Calculated properties

When a regular Si-O bond near the interface of amorphous SiO2 on β-Ga2O3(-201) (1.7 Å into the amorphous SiO2 from interface 1, total charge 0, reaction: Si-O + H2 → Si-H + H-O) is calculated with HISS (remark: one path at one site in one model; the bonds that change differ from those named; an end point may not be fully relaxed; the reactants have a lower arrangement; not checked against measurements), the initial-state energy relative to the isolated neutral site and gas-phase H2 is 0.65 eV.

We ran r2SCAN meta-GGA on O-vacancy defect near the interface between Al2SiO5 and GaN(0001) (0.8 Å into the amorphous Al2SiO5 from interface 1, the Ga face, (0001), of GaN against Al2SiO5, total charge 0, reaction: the O vacancy + H2 → 2 H on its cations) (remark: one path at one site in one model; the reactants have a lower arrangement; not checked against measurements) and found that its initial-state energy relative to the isolated neutral site and gas-phase H2 is 0.93 eV.

We ran r2SCAN meta-GGA on a normal Si-O bond in the near-interface region of the Si4O5N2/Si(001) stack (1.4 Å into the amorphous Si4O5N2 from interface 1, total charge 0, reaction: among the atoms of Si-O + H2, a step that breaks H-H and forms Si-H and O-H) (remark: one path at one site in one model; not checked against measurements) and found that its initial-state energy relative to the isolated neutral site and gas-phase H2 is -0.03 eV.

We ran r2SCAN+rVV10 on V_O near the SiO2/Si0.5Ge0.5(001) interface, Si0.5Ge0.5 strained to Si (5.7 Å into the amorphous SiO2 from interface 1, total charge 0, reaction: Si-Si + H2 → Si-H + H-Si) (remark: one path at one site in one model; the reactants have a lower arrangement; not checked against measurements) and found that its initial-state energy relative to the isolated neutral site and gas-phase H2 is 0.46 eV.